First-principles data

formula	symmetry	functional	electron mean free path λ at 300 K (r2SCAN) [nm]
Ag3Al	#146	phonons alone in r²SCAN, at 300 K	18.6
Ti2NbSnN	Cmcm	phonons alone in r²SCAN, at 300 K	3.6
CaIn	I4/mmm	phonons alone in r²SCAN, at 300 K	9.3
NbGeSb	P4/nmm	phonons alone in r²SCAN, at 300 K	13.4
CuIn2Y	#139	phonons alone in r²SCAN, at 300 K	12.0
D024 HfPd3	P63/mmc	phonons alone in r²SCAN, at 300 K	40.2
SbSc5Se4	#71	phonons alone in r²SCAN, at 300 K	2.5
ZnZr	#221	phonons alone in r²SCAN, at 300 K	20.3
Cu4Ge4Sr3	#71	phonons alone in r²SCAN, at 300 K	6.2
CSiV2	#194	phonons alone in r²SCAN, at 300 K	8.4
Ca3Pr3Si4	Amm2	phonons alone in r²SCAN, at 300 K	4.4
Dy4Ge6Ir7	#229	phonons alone in r²SCAN, at 300 K	7.8